{"compound": "Mg6AuZn", "space_group": "I4/mmm", "system": "(100)-oriented surface, film thickness 6.8 Å", "method": "r²SCAN", "average nearest-neighbour interatomic distance [angstrom]": 2.847, "geometric slab thickness excluding atomic radii [angstrom]": 4.816, "closest atom–atom distance [angstrom]": 2.691}
{"compound": "Bi3SbW2O12", "space_group": "Cm", "method": "GGA-PBEsol", "remark": "doubtful", "effective mass of electrons [mₑ]": 1.84}
{"compound": "SrPdSi", "space_group": "P2_13", "system": "silver dopant on a palladium site, 1/16 substitution", "method": "r²SCAN", "D(E) averaged from about 0.4 eV below to about 0.4 eV above E_F [states/eV per atom]": 0.299}
{"compound": "Y8ZnTe4Se3", "space_group": "R-3m", "system": "neutral Te-on-Y antisite (next to 3 Se and 3 Te), 32-atom cell", "method": "HISS", "D(E) averaged from about 0.4 eV below to about 0.4 eV above E_F [states/eV per atom]": 0.252}
{"compound": "TaRu2Ge", "space_group": "I4/mmm", "system": "(100)-oriented surface, film thickness 6.2 Å", "method": "r2SCAN+SOC", "D(E) averaged from about 0.2 eV below to about 0.2 eV above E_F [states/eV per atom]": 0.894}
{"compound": "In4Ga3P6As", "space_group": "Imm2", "system": "neutral indium vacancy (site 2 of 4), 28-atom cell, μ_i = μ_i(pure element)", "method": "r2SCAN+D3(BJ)", "formation enthalpy [eV]": 4.67}
{"compound": "SnGeSeTe", "space_group": "R3m", "system": "(11-20)-oriented surface, film thickness 4.2 Å", "method": "r²SCAN", "ionization potential [eV]": 4.94}
{"compound": "Hf4CuGa", "space_group": "P4/mcc", "method": "rev-vdW-DF2", "D(E) averaged from about 0.4 eV below to about 0.4 eV above E_F [states/eV per atom]": 1.096}
{"compound": "Co3Zn", "space_group": "R-3m", "system": "(10-10)-oriented surface, film thickness 4.3 Å", "method": "HSE", "work function [eV]": 4.37}
{"compound": "NbSi4C5", "space_group": "P3m1", "system": "neutral carbon vacancy (site 5 of 5), supercell size: 70 atoms", "method": "HSE", "D(E) averaged from about 0.4 eV below to about 0.4 eV above E_F [states/eV per atom]": 0.168}
{"compound": "MgAu3Zn4", "space_group": "C2/m", "system": "(010)-oriented surface, film thickness 9.1 Å", "method": "GGA-PBEsol", "surface formation energy [J m⁻²]": 1.23}
{"compound": "NbNi2Al3", "space_group": "P4/mmm", "method": "r²SCAN", "V/N [Å³ per atom]": 13.3}
{"compound": "Ba2ZnIn", "system": "(110)-oriented film, thickness ~14 Å, Ca replacing the outermost Ba atoms", "method": "HSE", "D(E) averaged from about 0.2 eV below to about 0.2 eV above E_F [states/eV per atom]": 0.656}
{"compound": "GaAl3PAs3", "space_group": "P3m1", "system": "neutral antisite phosphorus on the gallium sublattice, 32-atom cell, μ_i = μ_i(pure element)", "method": "MACE-MPA-0 (machine-learned potential)", "formation enthalpy [eV]": 1.54}
{"compound": "MgGeO3 (magnesium metagermanate)", "system": "(110)-oriented film, thickness: approx. 8 Å", "method": "r2SCAN-L", "calculated E_g [eV]": 2.17}
{"compound": "Ca3NbVO8", "space_group": "Cm", "method": "SCAN", "remark": "doubtful: it includes the strain energy of another functional's geometry", "heat of formation [eV atom⁻¹]": -3.09}
{"compound": "TiMo", "space_group": "Pmmn", "system": "(010)-oriented surface, film thickness 7.9 Å", "method": "v2-sregTM", "D(E) averaged from about 0.2 eV below to about 0.2 eV above E_F [states/eV per atom]": 1.111}
{"compound": "La3Cu4P4O2", "space_group": "I4/mmm", "system": "neutral antisite phosphorus on the copper sublattice, 26-atom cell, μ_i = μ_i(pure element)", "method": "r2SCAN+D3(BJ)-ATM", "formation enthalpy [eV]": 1.87}
{"compound": "Cr4Ru", "system": "(100) film, about 10 Å thick ({210} on the underlying cubic axes), with Mn for the outermost Cr", "method": "r²SCAN", "remark": "doubtful", "D(E) averaged from about 0.2 eV below to about 0.2 eV above E_F [states/eV per atom]": 0.579, "spin polarization near the Fermi level [%]": 12.72, "largest local magnetic moment (spin contribution) [Bohr magnetons]": 4.066}
{"compound": "GaInAs2", "space_group": "Pmc2_1", "method": "HSE", "calculated E_g [eV]": 0.70, "lab value": "Ga0.5In0.5As (alloy, F-43m): band gap = 0.81 eV"}
{"compound": "SrIn2N2", "space_group": "P6_3/mmc", "method": "r2SCAN+D3(BJ)+SOC", "effective mass of electrons [mₑ]": 0.11}
{"compound": "V5BGe3", "space_group": "P6_3/mcm", "system": "chromium dopant on a vanadium site (8-fold site), 1/20 substitution", "method": "LDA", "D(E) averaged from about 0.4 eV below to about 0.4 eV above E_F [states/eV per atom]": 0.798}
{"compound": "Ba5Sr4", "space_group": "I4/mmm", "method": "HSE", "D(E) averaged from about 0.2 eV below to about 0.2 eV above E_F [states/eV per atom]": 1.126}
{"compound": "MnAu2Zn", "system": "(110) film, about 9 Å thick, with Pd for the outermost Au", "method": "HSE", "calculated E_g [eV]": 0.00}